r2SCAN run on gallium arsenide (GaAs), Li in an interstitial position paired with Be at the Ga position (Li_{i}–Be_{Ga}), q = 0, C3v (remark: may depend on the cell's size and k-points) finished: length of the shortest Be–As bond at the defect center = 2.241 Å, lithium–beryllium bond distance in the defect center = 2.421 Å, net μ_spin = 0 μB